First-principles data

Crystal & Symmetry & Case & Functional & Result \\
\hline
Ga$_{2}$InAlS$_{6}$ & R3, no. 146 & -1.2% isotropic strain within the (0001) plane & PET-OMat-S (machine-learned potential) & energy relative to the unstrained cell 3.142 meV/atom; mean in-plane stress, positive in tension -2.171 GPa \\
In2Ga5AlP8 & P3m1 & +1% uniaxial strain along [1-100] & PET-OMAD-S (machine-learned potential) & energy relative to the unstrained cell 0.679 meV/atom; uniaxial stress, positive in tension 1.022 GPa \\
VN & P6$_3$/mmc & -1% biaxial strain in the (0001) plane & GFN1-xTB (tight binding) & energy relative to the unstrained cell -0.085 meV/atom; mean in-plane stress, positive in tension -2.193 GPa \\
Ru$_2$Ni & C2/m & -1.5% biaxial strain in the (001) plane, other dimensions held & MACE-MPA-0 (machine-learned potential) & energy relative to the unstrained cell 12.19 meV/atom; mean in-plane stress, positive in tension -10.55 GPa \\